Calculated properties

α-quartz SiO₂, C–Ge defect pair (C_{O}–Ge_{Si}), net charge -2 e by r²SCAN → Bader charge of O (one atom 3.1 Å from the defect's centre) -1.48 e, Bader charge of Si (one atom 3.2 Å from the defect's centre) 3.24 e, Bader charge of O (one atom 3.3 Å from the defect's centre) -1.64 e, Bader charge of O (one atom 3.8 Å from the defect's centre, the 3rd highest in value of 3 sorts there) -1.64 e, Bader charge of O (one atom 3.8 Å from the defect's centre, the 2nd highest in value of 3 sorts there) -1.56 e, Bader charge of O (one atom 3.8 Å from the defect's centre, the highest in value of 3 sorts there) -1.48 e